DFT results

Formula & System & Functional & Remark & ΔE$_{seg}$ from a substitutional site in bulk CoSi$_2$ (negative = attractive) [eV] \\
\hline
CoSi$_2$ (fluorite, C1), Σ11 (113)[1-10] symmetric tilt GB, Mg on Si site & on the Si site under the strongest compression, 1 solute/0.94 nm² & r2SCAN meta-GGA & not checked against measurements & -0.33 \\